Q: What does r2SCAN give for an In atom (bonded to 5 O; 3.65 Å from the defect) at an O vacancy holding one H (charge -1; as H on metal; the missing O was bonded to 2 In and 1 Zn; nearest metals In at 1.4 Å, In at 2.4 Å, Zn at 2.6 Å, Ga at 3.1 Å and In at 3.7 Å) in amorphous InGaZnO4 of low density (4.75 g/cm³) (remark: such values missed their lab check, which had only other elements; a learned potential made the glass; metals trap two of the electrons, and in HSE06 such forms are almost never as stable as charge +1)?
A: The C_Q (e²qQ/h) of ¹¹⁵In is 342 MHz and the ηQ is 0.24.